Calculated properties

At the r²SCAN shifted to the HSE06 gap level, monoclinic CsAcGeO4 (P21/m) shows a refractive index at 589 nm (along b) of 1.74, a refractive index at 589 nm (nearly perpendicular to the ab plane) of 1.74 and a refractive index at 589 nm (at 6° from a) of 1.78. According to r²SCAN+U shifted to the HSE06 gap, triclinic TiNb3(PO4)6 (P1) has a refractive index at 589 nm (at 17° from c) of 1.68, a refractive index at 589 nm (at 51° from a) of 1.74 and a refractive index at 589 nm (at 10° from b) of 1.82. At the r²SCAN shifted to the HSE06 gap level, Li4DyTm3S8 (R-3m) shows a refractive index at 589 nm (across c) of 2.47 and a refractive index at 589 nm (along c) of 2.35. At the r²SCAN shifted to the HSE06 gap level, triclinic SrLa7Cu3ZnO16 (P1) shows a refractive index at 589 nm (at 13° from a) of 1.42, a refractive index at 589 nm (at 40° from c) of 1.91 and a refractive index at 589 nm (at 21° from b) of 2.35. According to r²SCAN shifted to the HSE06 gap+SOC, LiPb2GaCl6 (R3) has a refractive index at 589 nm (across c) of 2.16 and a refractive index at 589 nm (along c) of 2.13. At the r²SCAN+U shifted to the HSE06 gap level, orthorhombic CaMnSiO4 (Pnma) shows a refractive index at 589 nm (along a) of 1.72, a refractive index at 589 nm (along b) of 1.73 and a refractive index at 589 nm (along c) of 1.73. As measured, it has a refractive index of 1.736 (glaucochroite, olivine type, at 589 nm, greatest principal value, synthetic) and a refractive index of 1.723 (glaucochroite, at 589 nm, middle principal value). At the r²SCAN+rVV10 shifted to the HSE06 gap level, C9H7NO2 (P21) shows a refractive index at 589 nm (at 23° from a) of 1.58, a refractive index at 589 nm (along b) of 1.98 and a refractive index at 589 nm (at 17° from c) of 2.06. At the r²SCAN+rVV10 shifted to the HSE06 gap level, triclinic C10H8Br2N2Zn (P-1) shows a refractive index at 589 nm (at 32° from a) of 1.66, a refractive index at 589 nm (at 21° from b) of 1.96 and a refractive index at 589 nm (at 50° from c) of 2.11. According to r²SCAN+U shifted to the HSE06 gap, LiNiGeO4 (Imma) has a refractive index at 589 nm (along a) of 2.42, a refractive index at 589 nm (along b) of 2.55 and a refractive index at 589 nm (along c) of 2.43. According to r²SCAN+rVV10 shifted to the HSE06 gap, tetragonal Ba3MnS5 (I4/mcm) has a refractive index at 589 nm (across c) of 2.37 and a refractive index at 589 nm (along c) of 2.34. At the r²SCAN+U+rVV10 shifted to the HSE06 gap level, monoclinic Li2CeMnCl8 (P2/m) shows a refractive index at 589 nm (along b) of 1.63, a refractive index at 589 nm (at 33° from c) of 1.87 and a refractive index at 589 nm (at 14° from a) of 1.99. According to r²SCAN+rVV10 shifted to the HSE06 gap, monoclinic InSe (indium monoselenide) (C2/m) has a refractive index at 589 nm (along b) of 2.85, a refractive index at 589 nm (at 19° from c) of 3.11 and a refractive index at 589 nm (at 13° from a) of 3.76.